Calculated properties

PET-OMat-S (machine-learned potential) run on Mg2PdBi (P4/mmm) (remark: doubtful: it relaxed to a cell whose proportions differ from the given one's by over 8%) finished: compression modulus = 49 GPa
DFT-PBEsol run on CdSn4Se5 (I4/mmm), (100) surface, 8.4 Å film finished: E_vac − E_VBM = 4.76 eV